When tetragonal perovskite KNbO₃ is calculated with AM05, the lowest optical-branch frequency at the BZ center (negative for an imaginary mode) is -123.5 cm-1.